DFT results

TiNb2CN2 [No. 156], +2.4% strain applied along the [11-20] axis
functional: r²SCAN
unit-cell parameter a: 3.095 angstrom
lattice parameter c: 7.595 angstrom
calculated density: 7.120 g/cm3
average nearest-neighbor distance: 2.173 angstrom
shortest bond length from Nb to its first coordination sphere: 2.189 angstrom
maximum distance from Nb to its first-shell neighbors: 2.240 angstrom

Rb4CuPBr3 [No. 187]
functional: RPBE
cell volume per atom: 43.2 Å^3/atom

cubic double perovskite Sr2CdWO6 [Fm-3m]
functional: PBE0@PBE
calculated minimum direct band gap: 5.587 eV

IrPtCo2Cu2 [P3m1], +1.5% uniaxial strain along [0001]
functional: AM05
DOS within ~0.4 eV of EF: 0.981 states/eV per atom
DOS spin polarization near EF: -47.16 %
largest atomic spin magnetic moment: 1.842 Bohr magnetons